Calculated properties

We ran HSE06+D3 on B2As (C2/m, #12) and found that its strongest Raman line above 50 cm⁻¹ in HSE06 is 233 cm⁻¹, its scattering efficiency of the strongest Raman line above 50 cm⁻¹ in HSE06 is 15435.8 10⁻⁹ per cm and steradian, its scattering efficiency of all the Raman lines above 50 cm⁻¹, longitudinal ones aside, in HSE06 is 26917.7 10⁻⁹ per cm and steradian, its share of the strongest Raman line in the spectrum's area, in HSE06 is 57 % and its highest vibration at Γ, without the longitudinal shift, in HSE06 is 1147 cm⁻¹.